Computed values

We ran B3LYP-D4/C-PCM with 12 explicit outer waters on the dication [Y(HSO4)(H2O)8]²⁺ in water (tricapped trigonal prismatic, singlet, ligand bound by 1 sulfuryl O, protonated at sulfuryl O; ligand, in any protonation state: sulfate) and found that its mean d(Y–Osulfuryl) is 2.432 angstrom, its mean Y–O(water) bond distance is 2.468 angstrom, its number of solute–outer water hydrogen bonds with the solute as donor is 13 and its number of HOH···solute hydrogen bonds from the outer waters is 5.